Simulation summary

According to DFT (LDA), VHf₂S₂Se₄ (space group C2) (on the lattice of SnHf2S2Se4) has a density of states within about 0.2 eV of the Fermi level of 0.559 states/eV per atom, a spin polarisation near the Fermi level of 88.95 % and a largest spin moment on one atom of 1.175 μB.

According to DFT (LDA), TlCdBiCl6 (space group P312) has a calculated smallest direct gap of 3.300 eV.

According to r2SCAN+D3(BJ), WMoSe₄ (space group Cm) has a lowest optical phonon at the zone centre (negative if imaginary) of 104.1 cm⁻¹.

According to DFT-PBEsol, Tl₂HSCl (space group P4mm) has a volume of 23.4 Å³/atom.